First-principles data

HSE predicts that Ru2Nb2C3 in P-1 has a mean density of states in a window of roughly ±0.4 eV centred on EF of 0.281 states/eV per atom.
mBEEF predicts that FeAl2Cd4 in C2/m has a mean density of states in a window of roughly ±0.4 eV centred on EF of 0.369 states/eV per atom, a spin polarisation near the Fermi level of -25.29 % and a highest spin moment of any atom of 2.102 Bohr magnetons.
GGA-PBEsol predicts that YLuNBi in P4/nmm has a mean density of states in a window of roughly ±0.4 eV centred on EF of 0.132 states/eV per atom and a mixing energy relative to Y2NBi and Lu2NBi in the P4/nmm structure of 31.60 meV/atom.
r²SCAN+SOC gives InCu2Se2S in Cc a mean density of states in a window of roughly ±0.4 eV centred on EF of 0.484 states/eV per atom.
HSE gives the S_Se defect (6-fold site) in ZrSc6Se8 in I4/mmm (1 in every 16 substituted) a mean density of states in a window of roughly ±0.4 eV centred on EF of 0.394 states/eV per atom.
GGA-PBEsol gives the Rh_Al[0] defect in Al2CoRh in Fm-3m (calculated in a cell of 32 atoms) a mean density of states in a window of roughly ±0.4 eV centred on EF of 0.501 states/eV per atom.
r²SCAN+SOC gives the Hf_Ta defect in V2NbTaN4 in P-6m2 (1 in every 4 substituted) a mean density of states in a window of roughly ±0.4 eV centred on EF of 0.320 states/eV per atom.
optPBE-vdW predicts that the Pd_Pt defect (site 3 of 4) in Pt3CoFe2 in P4/mmm (x_Pd = 16.7%) has a mean density of states in a window of roughly ±0.4 eV centred on EF of 0.933 states/eV per atom, a spin polarisation near the Fermi level of -44.93 %, a total magnetic moment per cell of 16.93 Bohr magnetons and a highest spin moment of any atom of 2.827 Bohr magnetons.
HSE predicts that Ag5Y in F-43m has a mean density of states in a window of roughly ±0.4 eV centred on EF of 0.446 states/eV per atom.
optB86b-vdW gives the N_Se defect (next to 2 Ti and 1 Zr) in TiZrSe4 in P2/m (1 in every 16 substituted) a mean density of states in a window of roughly ±0.4 eV centred on EF of 0.224 states/eV per atom.
r²SCAN-L predicts that W3Ta3SiGe2 in P-6 has a mean density of states in a window of roughly ±0.4 eV centred on EF of 0.404 states/eV per atom and a mixing energy relative to TaWSi and TaWGe in the P-62m structure of 19.20 meV/atom.
HSE03 gives Fe2CuS3 in Pnma (remark: doubtful: it relaxed to a cell whose proportions differ from the given one's by over 8%) a mean density of states in a window of roughly ±0.4 eV centred on EF of 0.339 states/eV per atom.
Measurements on PdMn (CuAuI type, P4/mmm) find an ordered moment of 4.4 μB (for Mn, 298 K, neutron diffraction). MS0 predicts that CsCl-type PdMn (remark: not the ground state) has a mean density of states in a window of roughly ±0.4 eV centred on EF of 0.445 states/eV per atom, a spin polarisation near the Fermi level of -29.20 % and a highest spin moment of any atom of 4.174 Bohr magnetons.
HSE gives the Al_Ga defect in GaTi2C in R3m (x_Al = 14.3%) a mean density of states in a window of roughly ±0.4 eV centred on EF of 0.259 states/eV per atom.
GGA-PBEsol gives AgCu4 in P4/nmm a mean density of states in a window of roughly ±0.4 eV centred on EF of 0.302 states/eV per atom.
r²SCAN+rVV10 gives Co4Hf3Ge2Si2 in Immm a mean density of states in a window of roughly ±0.4 eV centred on EF of 0.586 states/eV per atom.
GGA-PBEsol predicts that MoGeO4 in I41md has a mean density of states in a window of roughly ±0.4 eV centred on EF of 0.335 states/eV per atom, a spin polarisation near the Fermi level of 7.55 %, a G_VRH of 110.6 GPa, a polycrystalline Young's modulus (Hill) of 285.3 GPa, an elastic constant C11 of 436.9 GPa and an elastic constant C12 of 37.55 GPa.
HSE gives the Mo_Se[0] defect (next to 2 Mo and 1 Nb) in MoNbS2Se2 in P-1 (calculated in a cell of 24 atoms) a mean density of states in a window of roughly ±0.4 eV centred on EF of 0.272 states/eV per atom.
r²SCAN gives the Al_As defect in a sheet of SnAsTe3 (1 in every 7 substituted) a mean density of states in a window of roughly ±0.4 eV centred on EF of 0.399 states/eV per atom.
r²SCAN+SOC predicts that Pb substituting for Hf in HfNb3V2N6 in P3m1 (1 in 4) has a mean density of states in a window of roughly ±0.4 eV centred on EF of 0.325 states/eV per atom.
r²SCAN+D3(BJ)+SOC gives Mo3NbS3Se5 in Cm a mean density of states in a window of roughly ±0.4 eV centred on EF of 0.309 states/eV per atom.
WC predicts that a neutral Ba vacancy (14-fold site) in Ba4SrGaAl5 in P-6m2 (33-atom cell) has a mean density of states in a window of roughly ±0.4 eV centred on EF of 0.716 states/eV per atom.
GGA-PBEsol gives the v_Mg[0] defect in ZnMg3Ca2 in R-3m (calculated in a cell of 24 atoms) a mean density of states in a window of roughly ±0.4 eV centred on EF of 0.671 states/eV per atom.
optB86b-vdW predicts that CuAgScY in P4mm has a mean density of states in a window of roughly ±0.4 eV centred on EF of 0.865 states/eV per atom.